r2SCAN+rVV10 with HSE06 band edges gives an O_{Se} center in rock-salt PbSe [Fm-3m, #225] (growth conditions chosen to minimise the dopant's formation energy, chemical potentials of -2.54 eV (O) and -1.33 eV (Se) referenced to the elements) (remark: not checked against measurements) a formation energy (charge 0, Fermi level at VBM) of 0.98 eV and an energy of defect formation with the Fermi level at the gap centre of 0.98 eV.
ωB97M-V/SMD//B3LYP-D4 predicts that the reaction of the HF2⁻ anion with Hf(OH)3–OHf(OH)3 (model compound for HfO2) that cleaves the Hf–O linkage in water (pathway with the entering group first bound to the metal, at 1 M etchant with 4 more explicit waters) (remark: this method missed its lab check; the metal has fewer neighbors than in many solids, so may react far more easily than its film; the metal may hold too few waters; ωB97M-V's barriers on metals are below measured ones; forms with a further bridge, which can be much lower, were left out) has a ΔG‡(25 °C, largest rise from reactants or any earlier minimum) of 55.6 kJ mol⁻¹ and a base-10 logarithm of the per-bond Eyring rate in s⁻¹ at 25 °C and an etchant concentration of 1 mol L⁻¹ of 3.0.
r²SCAN gives Ru in fcc Ir (at the Σ3 (112)[1-10] STGB) (dopant on Ir site, 2.76 dopant atoms/nm²) (remark: the solute's site lies off the boundary plane) a smallest distance between an ruthenium atom and any iridium atom of 2.64 Å, a Bader charge on the ruthenium solute of 0.37 e and an expansion normal to the boundary relative to the clean boundary of -0.02 Å.
r²SCAN gives an In atom (bonded to 6 O; 2.83 Å from the defect) at interstitial H (charge +1; as a hydroxyl; nearest metals In at 2.5 Å, In at 2.6 Å, In at 2.7 Å, In at 2.8 Å and In at 2.9 Å) in amorphous In2O3 (remark: not checked against measurements; a learned potential made the glass; without the cell's charged background, about 0.2 eV higher per unit of positive charge; with the core hole its sign may differ) an In 1s binding energy shift without final-state effects, relative to the In average in the defect-free film of 0.00 eV and a ΔEB(In 1s, initial state) with respect to the same site in the defect-free cell of 0.19 eV.
GGA-PBEsol gives B on Ge's site next to S on Ge's site in diamond-cubic Ge [Fd-3m] (at the measured lattice, charge +1, C3v symmetry, local vibrational mode: the highest of 2, 2-fold degenerate) a harmonic mode frequency ω (64-site supercell, Brillouin zone sampled at one point) of 621 cm-1.
HSE predicts that vanadium substituting for Al in corundum (Al2O3) (most stable geometry for each charge state) (remark: the supercell may bias an open shell's anisotropy; not checked against measurements) has a lowest principal value of the elastic dipole tensor for q = -1, EF = E_VBM (positive = expansive) of 5.4 eV, an intermediate principal value of the elastic dipole tensor (positive = expansive) for charge state -1, Fermi level at the VBM of 15.1 eV and a maximum principal elastic dipole, charge -1, EF − E_VBM = 0 (positive for expansion) of 15.1 eV.
HSE predicts that the H_{i}–Sc_{Zr} pair in monoclinic ZrO2 (charge -1, spin 1/2, about C1 symmetry, nucleus: Zr with 7 O at 2.09 to 2.26 Å, 3.35 Å from the atom with the most spin) (remark: not checked against measurements; this charge is never the stable one) has a quadrupole interaction constant eQV_zz/h for zirconium-91 of -18.7 MHz and an asymmetry parameter of the electric-field-gradient (EFG) tensor of 0.18.
PBEsol on HSE06 geometries predicts that the V_{N}–Zn_{Ga} pair in GaN (charge +1, spin 1/2, about Cs symmetry, nucleus: Ga with 4 N at 1.93 to 1.98 Å, 3.07 Å from the atom with the most spin, mean of 2 alike) (remark: this charge is never the stable one) has a CQ(⁶⁹Ga) of 9.94 MHz and a net unpaired spin inside the atomic Voronoi polyhedron of 0.004 electrons.
PBEsol on r2SCAN geometries gives Re diffusion by exchange with a vacancy in AlIr [Pm-3m, #221] (Ir-site substitutional–vacancy pair, vacancy also on the Ir site) (remark: the same calculation in r2SCAN missed its lab check; may not be converged with the cell's size; an upper bound) a Q at fixed vacancy concentration of 5.69 eV.
r²SCAN gives near-interface V_N, Si3N4 on the polar faces of Al0.25Ga0.75N (a-Si3N4, 5.0 Å from interface 1 on metal-polar Al0.25Ga0.75N(0001), site with 3 Si neighbours) (remark: one site in one model; one charge is only metastable; the glass itself may hold the carrier; includes a wider rearrangement of the stack; the carrier is trapped on other atoms nearby; the same calculation in HSE06 missed its lab check) a (+2/+1) charge transition level above the VBM of Al0.25Ga0.75N of 0.32 eV.
ωB97M-V/SMD//B3LYP-D4 predicts that the first transition state in the aqueous cleavage of the Si-O bond of Si(OH)3-OH by F⁻ (2 further explicit waters, etchant at 1 mol/L, associative path; at this point: Si-F forms) has a Wiberg bond order (WBO) of the silicon–oxygen bond to the leaving group of 0.71, an IAO partial charge of the central Si of 1.90 e, an IAO charge on the leaving O of -0.93 e and a WBI of the forming Si–F bond of 0.25.
HSE gives Ag on Si's site in Si2CN4 [Aea2] (remark: less sure for a partly filled d or f shell; the host's gap may be too narrow) a (2−/3−) charge transition level above the VBM of 3.59 eV and a (2−/3−) charge transition level below the CBM of 2.19 eV.
r²SCAN predicts that a Ga atom (bonded to 4 O; 3.00 Å from the defect) at an O vacancy (charge 0; the missing O was bonded to 3 Ga; nearest metals Ga at 1.2 Å, Ga at 1.7 Å, Ga at 3.0 Å, Zn at 3.1 Å and Ga at 3.5 Å) in amorphous In-Ga-Zn oxide (In:Ga:Zn = 1:4:1) (remark: such values missed their lab check; a learned potential made the glass) has a ⁷¹Ga QCC (C_Q) of -19.3 MHz and an EFG tensor asymmetry of 0.86.
ωB97X-D3(BJ) gives the product complex of the gas-phase protolysis Ni(CH2CHCH2)Cp + HBr → NiCpBr + CH3CHCH2 (singlet spin state) an interatomic distance R(Ni-C) for the bond cleaved during the reaction of 2.03 Å, a MBO(Ni–C) for the bond broken during the reaction of 1.19, an interatomic distance R(H-Br) for the bond cleaved during the reaction of 4.65 Å, a MBO(H–Br) for the bond broken during the reaction of 0.00, a Ni–Br separation for the bond created by the reaction of 2.31 Å and a nickel-bromine bond order from Mayer analysis for the bond that the reaction forms of 0.86.
r2SCAN+rVV10 predicts that layered hexagonal AlN (layers constrained to be planar) co-doped with 8.33% Ti on the cation sublattice and 8.33% C on the anion sublattice (zero external stress, random alloy modelled by one Al44Ti4C4N44 SQS) (remark: not checked against measurements) has a relative energy with respect to the wurtzite phase of 165.6 meV per formula unit.
r²SCAN predicts that an O atom (bonded to 1 In and 2 Ga; 2.86 Å from the defect) at an O vacancy (charge +2; the missing O was bonded to 3 In and 1 Ga; nearest metals In at 2.4 Å, In at 2.4 Å, Ga at 2.5 Å, In at 2.6 Å and Ga at 3.1 Å) in amorphous In-Ga-O with In:Ga = 1:1 (remark: not checked against measurements; a learned potential made the glass; includes a lasting rearrangement of the glass; without the cell's charged background, about 0.2 eV higher per unit of positive charge; with the core hole its sign may differ) has an O 1s binding energy shift without final-state effects, relative to the O average in the defect-free film of 0.06 eV and a ΔEB(O 1s, initial state) with respect to the same site in the defect-free cell of 0.34 eV.